At the TASK level, interstitial H near the interface of amorphous Al2O3 on amorphous InGa3Zn2O8 (0.6 Å into the amorphous InGa3Zn2O8 from interface 1, bonded to 1 O at charge +1, bonded to 1 Zn at charge -1) (remark: one site in one model; one charge is only metastable; the glass itself may hold the carrier; its depth differs with its charge; the same calculation in HSE06 missed its lab check) shows a transition level above valence band of amorphous InGa3Zn2O8 (+1/-1) of 2.73 eV.
According to TASK, an O vacancy with added N near the interface of amorphous HfO2 on amorphous InGa3Zn2O8 (2.5 Å into the amorphous InGa3Zn2O8 from interface 1) (remark: one site in one model; includes a wider rearrangement of the stack; the same calculation in HSE06 missed its lab check) has a transition level above valence band of amorphous InGa3Zn2O8 (+1/0) of 1.17 eV and a transition level above valence band of amorphous InGa3Zn2O8 (0/-1) of 1.33 eV.